Simulation summary

Crystal & Space group & Case & Method & Remark & Result \\
\hline
N$_2$OZr$_2$(100) & I4/mmm & 10.0 Å thick & PBEsol & - & calculated bandgap 1.97 eV \\
Mg$_3$O$_8$Sn$_5$ & P4mm & - & r2SCAN+rVV10 & - & V/N 16.6 Å³ per atom \\
NaO$_6$Pb$_2$Ru(001) & P2$_1$/c & 16.1 Å thick & LDA & - & density of states within about 0.2 eV of the Fermi energy 0.342 states/eV per atom; DOS spin polarization near E$_F$ 31.84 %; maximum site-projected spin moment 0.857 μB \\
CaMg$_5$Se$_6$ & C2/m & neutral Mg vacancy (VMg) (site 2 of 3), 36-atom supercell, referenced to the pure elements & PBEsol & - & energy of formation 4.44 eV \\
Bi$_2$GaIn$_6$(110) & C2/m & 9.3 Å thick & r2SCAN+D4+SOC & - & calculated bandgap 0.00 eV \\
Ag$_4$SiTe$_6$Ti & Cm & - & r2SCAN & doubtful: the gap is so narrow that the bands may be inverted & hole effective mass (harmonic mean over directions) 0.451 mₑ \\
As$_4$BeGe$_2$Zn & I$\bar{4}$ & - & r2SCAN & - & electron effective mass 0.21 mₑ \\
Al$_5$NbNiRu$_5$ & I$\bar{4}$m2 & - & HISS & - & density of states within about 0.4 eV of the Fermi energy 0.259 states/eV per atom \\